Ru₂O₃F₃ in R3̄, No. 148
functional: r²SCAN
F_vib(50 K): 64 meV atom⁻¹
F_vib(100 K): 63 meV atom⁻¹
F_vib(200 K): 54 meV atom⁻¹
F_vib(298 K): 38 meV atom⁻¹
F_vib(600 K): -49 meV atom⁻¹
F_vib(1000 K): -220 meV atom⁻¹

Cu2ZnO4 in I41/amd
functional: r²SCAN
F_vib(50 K): 69 meV atom⁻¹
F_vib(100 K): 68 meV atom⁻¹
F_vib(200 K): 59 meV atom⁻¹
F_vib(298 K): 43 meV atom⁻¹
F_vib(600 K): -42 meV atom⁻¹
F_vib(1000 K): -209 meV atom⁻¹

SmCo₃Ga₂ in P6/mmm, No. 191
functional: r²SCAN
F_vib(50 K): 29 meV atom⁻¹
F_vib(100 K): 26 meV atom⁻¹
F_vib(200 K): 6 meV atom⁻¹
F_vib(298 K): -24 meV atom⁻¹
F_vib(600 K): -160 meV atom⁻¹
F_vib(1000 K): -399 meV atom⁻¹

ordered Mg₀.₅Cd₀.₅Se in P3m1, No. 156
functional: r2SCAN+rVV10
F_vib(50 K): 28 meV atom⁻¹
F_vib(100 K): 22 meV atom⁻¹
F_vib(200 K): -1 meV atom⁻¹
F_vib(298 K): -35 meV atom⁻¹
F_vib(600 K): -183 meV atom⁻¹
F_vib(1000 K): -439 meV atom⁻¹

Ca4Al6O13 in I-43m
functional: r²SCAN
F_vib(50 K): 80 meV atom⁻¹
F_vib(100 K): 79 meV atom⁻¹
F_vib(200 K): 71 meV atom⁻¹
F_vib(298 K): 57 meV atom⁻¹
F_vib(600 K): -20 meV atom⁻¹
F_vib(1000 K): -174 meV atom⁻¹

PtSi₂ in Pnnm, No. 58
functional: r²SCAN
F_vib(50 K): 44 meV atom⁻¹
F_vib(100 K): 42 meV atom⁻¹
F_vib(200 K): 28 meV atom⁻¹
F_vib(298 K): 5 meV atom⁻¹
F_vib(600 K): -106 meV atom⁻¹
F_vib(1000 K): -312 meV atom⁻¹

TbNiIn in P6̄2m, No. 189
functional: r²SCAN
F_vib(50 K): 21 meV atom⁻¹
F_vib(100 K): 15 meV atom⁻¹
F_vib(200 K): -11 meV atom⁻¹
F_vib(298 K): -49 meV atom⁻¹
F_vib(600 K): -209 meV atom⁻¹
F_vib(1000 K): -480 meV atom⁻¹

In4S3 in Pnnm
functional: r2SCAN+rVV10
F_vib(50 K): 26 meV atom⁻¹
F_vib(100 K): 20 meV atom⁻¹
F_vib(200 K): -6 meV atom⁻¹
F_vib(298 K): -42 meV atom⁻¹
F_vib(600 K): -196 meV atom⁻¹
F_vib(1000 K): -460 meV atom⁻¹

Ba₅Ho₈Mn₄O₂₁ in I4/m, No. 87
functional: r2SCAN+U
F_vib(50 K): 50 meV atom⁻¹
F_vib(100 K): 47 meV atom⁻¹
F_vib(200 K): 34 meV atom⁻¹
F_vib(298 K): 13 meV atom⁻¹
F_vib(600 K): -94 meV atom⁻¹
F_vib(1000 K): -292 meV atom⁻¹

Ba₅Dy₈Zn₄O₂₁ in I4/m, No. 87
functional: r²SCAN
F_vib(50 K): 50 meV atom⁻¹
F_vib(100 K): 48 meV atom⁻¹
F_vib(200 K): 35 meV atom⁻¹
F_vib(298 K): 13 meV atom⁻¹
F_vib(600 K): -93 meV atom⁻¹
F_vib(1000 K): -291 meV atom⁻¹

CuScOSe in P4/nmm, No. 129
functional: r²SCAN
F_vib(50 K): 43 meV atom⁻¹
F_vib(100 K): 39 meV atom⁻¹
F_vib(200 K): 22 meV atom⁻¹
F_vib(298 K): -4 meV atom⁻¹
F_vib(600 K): -126 meV atom⁻¹
F_vib(1000 K): -344 meV atom⁻¹

HfFeGe in P6̄2m, No. 189
functional: r²SCAN
F_vib(50 K): 32 meV atom⁻¹
F_vib(100 K): 29 meV atom⁻¹
F_vib(200 K): 12 meV atom⁻¹
F_vib(298 K): -16 meV atom⁻¹
F_vib(600 K): -146 meV atom⁻¹
F_vib(1000 K): -376 meV atom⁻¹